First-principles data

[HSE06] SiBAsO6 (space group C2, monoclinic): calculated least direct gap = 6.67 eV
[r²SCAN+U+rVV10] Cs2Y2Ti3O10 (space group C2/c, monoclinic): density = 5.22 g/cm³, energy above competing phases = 11 meV/atom
[r2SCAN] Bi4MgO9 (space group P2/c): volume = 14.2 Å³ per atom
[r2SCAN] LuBi2Cu3O3Se3 (space group Pmmn, orthorhombic): bulk modulus = 90 GPa
[the study of adsorption in HSE06+D4 (starting from r²SCAN's structures)] Li6CuAl2 (space group R-3m, rhombohedral), (11-20) slab: adsorption energy of O by HSE06+D4 = -1.99 eV
[r²SCANh] Zn16PdSn15O48 (space group R3, rhombohedral): calculated band gap = 3.09 eV
[r2SCAN] NaPd3 (space group P6_3/mmc, hexagonal) (remark: the magnetic order is undecided): largest atomic moment = 0.19 μB, magnetisation = 0.10 T, size of the spin polarisation at Fermi level = 1 %, lead of parallel spins over the best other order = 1 meV per magnetic atom
[r2SCAN] TiAl3 (space group I4/mmm, tetragonal), (114) slab: work function = 4.27 eV
[r²SCAN+rVV10] GdAg7ZnSn3Te4Se8 (space group P1, triclinic): density = 5.90 g/cm³, energy above competing phases = 129 meV/atom, cohesive energy = 3.29 eV/atom
[r2SCAN] (NH4)2NaAgZn4F12 (space group Pm, monoclinic): net moment = 0.00 μB per atom
[r2SCAN] NiAs-type TiAs, (10-10) slab: work function = 4.69 eV
[r²SCAN+rVV10] KRhGa2 (space group P4/nmm, tetragonal), (001) slab: work function = 2.57 eV
[r²SCAN+U] YFe2O5 (space group P21/c): energy above competing phases = 30 meV/atom
[r2SCAN] LaPaTiN3 (space group Imm2, orthorhombic): shear modulus = 101 GPa, Young's modulus = 254 GPa
[r2SCAN] Hf2Ta4Rh5Ir2Sb7 (space group C2), (001) surface (remark: may be polar): surface energy = 1.50 J/m²
[HSE06] AgHgVO4 (space group Pnma, orthorhombic): calculated least direct gap = 3.24 eV, calculated band gap with spin-orbit coupling = 3.12 eV
[r²SCAN+rVV10] Cs2Ru8Ir4Al7Ge3Si2 (space group I4/mmm, tetragonal): energy of formation = -0.62 eV per atom
[r2SCAN] Ca2ThIr2 (space group I4/mmm): energy of formation = -0.56 eV per atom
[r2SCAN] La3Rh3Si2 (space group Pnma, orthorhombic): energy of the cheapest swap of two unlike atoms = 1.38 eV
[PBEsol] Zr4W3Re5 (space group R-3m, rhombohedral), (11-26) slab: work function = 4.24 eV
[the study of adsorption in HSE06+D4 (starting from r²SCAN's structures)] HfTiV4Mo2O20 (space group P1, triclinic), (-111) slab, slab: large: adsorption energy of H by HSE06+D4 = -1.91 eV
[r2SCAN] Tl2Mg12Cd4InAlSe18 (space group Pm, monoclinic): volume = 27.3 Å³ per atom
[r²SCAN+rVV10, averaged at 300 K] TlGa2(BO3)3 (space group P-3c1, trigonal): mean hole mass = 3.17 mₑ
[DD-r²SCANH with spin-orbit coupling] LaBe3H9 (space group C222_1, orthorhombic): calculated band gap = 5.34 eV